Calculated properties

ordered HfS<sub>0.2</sub>Se<sub>1.8</sub> (Cm, No. 8), free-standing 2D crystal, 2-layer-thick film / vdW-DF / electron affinity χ 4.96 eV
ordered SrMg<sub>0.5</sub>Zn<sub>0.5</sub>, film with its surfaces parallel to the (110) planes, thickness t ≈ 14 Å (ordered-cell indices) / DFT (PBEsol) / workfunction 2.78 eV
SrCuGe (P6<sub>3</sub>/mmc, No. 194), neutral germanium on the copper site (Ge<sub>Cu</sub>), 24-atom supercell, elemental reference states / DFT (PBEsol) / formation enthalpy -1.17 eV
La<sub>2</sub>Ni<sub>3</sub>Ge(11-20) surface (P-6m2, No. 187), d<sub>slab</sub> = 4.1 Å / r2SCAN meta-GGA / avg. NN distance r<sub>NN</sub> 2.450 Å / film thickness measured between the outermost atomic centers 2.641 Å / minimum atomic pair distance r<sub>min</sub> 2.201 Å
In<sub>4</sub>Ga<sub>3</sub>P<sub>7</sub> (R3m, No. 160), arsenic-on-phosphorus substitution (As<sub>P</sub>) (site 7 of 7), 1 out of 21 / r2SCAN+rVV10 / theoretical max. energy gap near E<sub>F</sub> 0.957 eV / theoretical energy gap between occupied and unoccupied states 0.957 eV
Ga<sub>7</sub>PAs<sub>6</sub> (Cm, No. 8), neutral gallium monovacancy (V<sub>Ga</sub>) (site 6 of 7), 42-atom simulation cell / r2SCAN meta-GGA / avg. 1NN radial relaxation around the defect (+ outward, − inward) -0.216 Å / largest displacement of a host atom 0.250 Å
ordered Mg<sub>0.25</sub>Hg<sub>0.5</sub>Zn<sub>0.25</sub>S (R3m, No. 160) / DFT (PBEsol) / incompressibility 62 GPa
Rb<sub>2</sub>HOBr(010) surface (P2<sub>1</sub>/m, No. 11), d<sub>slab</sub> = 8.8 Å / r2SCAN+rVV10 / surface energy γ 0.31 J/m^2
lithium iodate (P6<sub>3</sub>, No. 173) / SevenNet-0 (machine-learned potential) / formation energy per atom -1.04 eV/atom [lab value: formation enthalpy = -120.31 kcal/mol (298 K)]
Co<sub>4</sub>ZnAl<sub>5</sub>(110) surface (P4/mmm, No. 123), d<sub>slab</sub> = 6.0 Å / BEEF-vdW / density of electronic states g(E) within roughly 0.2 eV on either side of the Fermi level 0.749 states/eV per atom
Mg3ZnAl3Ge2 (P-62m), (10-10) surface, 17.5 Å film / vdW-DF-cx / workfunction 3.86 eV
aluminum diboride (P6/mmm, No. 191) / HSE06 hybrid DFT / density of electronic states g(E) within roughly 0.4 eV on either side of the Fermi level 0.111 states/eV per atom